HSE predicts that SnZnMg2Se4 [I-42m] has a mean electron mass of 0.56 electron masses.